Simulation summary

We ran r2SCAN+D3(BJ) on monoclinic Au4H4S3Se in No. 8 and found that its average ε_∞ is 6.013 and its mean long-wavelength refractive index is 2.452.

We ran DFT (r2SCAN) on tetragonal CaGaAlTe4 (calcium gallium aluminum telluride) in No. 125 (remark: doubtful) and found that its average ε_∞ is 7.677 and its mean long-wavelength refractive index is 2.771.

When Na3Ag2AuF6 in C2/m (+0.8% biaxial strain in the (001) plane) is calculated with r2SCAN+D3(BJ)-ATM, the average ε_∞ is 3.175 and the mean long-wavelength refractive index is 1.782.

When cubic La-Ni-Bi compound LaNiBi in No. 216 is calculated with AM05 (remark: doubtful), the average ε_∞ is 23.60 and the mean long-wavelength refractive index is 4.858.

When rhombohedral ordered Cd0.4Zn0.6Te in No. 160 is calculated with DFT-PBEsol (remark: doubtful), the average ε_∞ is 9.009, the lattice thermal conductivity (κ_xx + κ_yy + κ_zz)/3 at 300 K is 4.252 W m⁻¹ K⁻¹, the κ_lat ⊥ c at 300 K is 4.678 W m⁻¹ K⁻¹, the c-axis lattice thermal conductivity at 300 K is 3.401 W m⁻¹ K⁻¹, the direction-averaged lattice contribution to the thermal conductivity at 300 K with every element isotopically pure is 4.342 W m⁻¹ K⁻¹ and the mean long-wavelength refractive index is 3.001.

When Cs2Cd2OSe2 in C2/m is calculated with r2SCAN+D3(BJ), the average ε_∞ is 4.612 and the mean long-wavelength refractive index is 2.148.

We ran DFT-PBEsol on rhombohedral Ag3S3SeV in No. 160 (remark: doubtful) and found that its average ε_∞ is 6.455 and its mean long-wavelength refractive index is 2.541.

When monoclinic As2Be2GeP2Sn in No. 5 is calculated with DFT-PBEsol (remark: doubtful), the average ε_∞ is 12.29 and the mean long-wavelength refractive index is 3.505.

We ran DFT (r2SCAN) on cubic Cs2SrCdCl6 (cesium strontium cadmium chloride) in No. 225 and found that its average ε_∞ is 2.728, its mean long-wavelength refractive index is 1.652 and its birefringence n_∥ − n_⊥ relative to the optic axis is 0.000.

When orthorhombic SrCa2MgO4 (strontium calcium magnesium oxide) in No. 65 is calculated with DFT (LDA), the average ε_∞ is 3.843 and the mean long-wavelength refractive index is 1.960.

When hexagonal Ag2AlGaO4 (silver aluminum gallium oxide) in No. 187 (2/2 superlattice) is calculated with DFT-PBEsol, the average ε_∞ is 6.090, the lattice thermal conductivity (κ_xx + κ_yy + κ_zz)/3 at 300 K is 25.75 W m⁻¹ K⁻¹, the κ_lat ⊥ c at 300 K is 27.32 W m⁻¹ K⁻¹, the c-axis lattice thermal conductivity at 300 K is 22.61 W m⁻¹ K⁻¹, the direction-averaged lattice contribution to the thermal conductivity at 300 K with every element isotopically pure is 26.11 W m⁻¹ K⁻¹ and the mean long-wavelength refractive index is 2.468.

When ScAsS3Se in P1 is calculated with r2SCAN+D3(BJ) (remark: doubtful), the average ε_∞ is 6.707 and the mean long-wavelength refractive index is 2.590.

We ran r2SCAN+D3(BJ) on Cd6ZrO8 in Fm-3m (remark: doubtful) and found that its average ε_∞ is 4.933 and its mean long-wavelength refractive index is 2.221.

When monoclinic AsCd2ClI2Mg in No. 6 (constrained to the MgZn2AsClI2 lattice) is calculated with DFT-PBEsol (remark: doubtful), the average ε_∞ is 5.857 and the mean long-wavelength refractive index is 2.420.

When HgGaAlTeS2Se in P1 is calculated with DFT (r2SCAN), the average ε_∞ is 6.881 and the mean long-wavelength refractive index is 2.623.

When Li2LaYTe4 in P2/m is calculated with r2SCAN+D3(BJ), the average ε_∞ is 7.250 and the mean long-wavelength refractive index is 2.693.

We ran DFT (r2SCAN) on hexagonal Br2GaI in No. 194 (-0.5% (11-20) biaxial strain) and found that its average ε_∞ is 4.711 and its mean long-wavelength refractive index is 2.170.

When hexagonal ordered Na0.5Li0.5O in No. 187 is calculated with DFT (r2SCAN), the average ε_∞ is 2.611 and the mean long-wavelength refractive index is 1.616.

We ran DFT-PBEsol on triclinic AlGaNa2S3Te in No. 1 and found that its average ε_∞ is 5.008 and its mean long-wavelength refractive index is 2.238.

When trigonal MgZn5Se6 (magnesium zinc selenide) in No. 156 is calculated with r2SCAN+D3(BJ), the average ε_∞ is 5.924, the mean long-wavelength refractive index is 2.434 and the birefringence n_∥ − n_⊥ relative to the optic axis is -0.007.

When monoclinic CdMgSTe in No. 8 is calculated with DFT (r2SCAN), the average ε_∞ is 5.473 and the mean long-wavelength refractive index is 2.340.

When triclinic AlPS2Te2 in No. 1 is calculated with DFT (r2SCAN), the average ε_∞ is 6.919 and the mean long-wavelength refractive index is 2.630.

We ran DFT-PBEsol on orthorhombic PtSSi in No. 29 and found that its average ε_∞ is 15.07 and its mean long-wavelength refractive index is 3.882.

When Mg2CdHgTe4 in I-4 is calculated with DFT-PBEsol (remark: doubtful), the average ε_∞ is 7.829 and the mean long-wavelength refractive index is 2.798.